With TASK, we obtain for the arsenic vacancy near the interface between HfO2 and In-terminated InAs(001) (IF 1, upper cation-terminated (001) InAs face against HfO2, depth 1.9 Å in InAs, NN: 4 In) (remark: one site in one model; not converged with the cell's size; the same calculation in HSE06 missed its lab check) an effective correlation energy U (charge +2) of -0.26 eV and an effective correlation energy U (charge +1) of 1.00 eV. With HSE06 on r²SCAN geometries, we obtain for an In atom (bonded to 5 O; 3.58 Å from the defect) at interstitial H (charge +1; as a hydroxyl; nearest metals Zn at 2.3 Å, Zn at 2.4 Å, In at 2.7 Å, Zn at 2.9 Å and Zn at 3.2 Å) in amorphous In-Zn oxide (In:Zn = 1:3) (remark: such values missed their lab check, which had only other elements; a learned potential made the glass; includes a lasting rearrangement of the glass) a quadrupole coupling C_Q of ¹¹⁵In of 68 MHz. With DFT-HSE06, we obtain for F on O's site next to Ti on Hf's site in monoclinic HfO2 in P21/c (charge 0, spin 1/2, on the O site with 3 Hf at a mean 2.08 Å, about C1 symmetry, nucleus: Hf with 7 O at 2.06 to 2.26 Å, 3.33 Å from the atom with the most spin) a net spin on the atom (in its Voronoi cell) of 0.001 electrons. With optB88-vdW//rev-vdW-DF2, we obtain for the step HCOOH* → HCOO* + H* on DMBD-precovered Ru(10-15) (1.2 DMBD/nm²) (1.69 nm² cell, dmbd: 2,3-dimethylbutadiene) (remark: the same calculation in rev-vdW-DF2 missed its lab check on clean surfaces' barriers) a reverse activation barrier from the separately adsorbed products of 1.79 eV.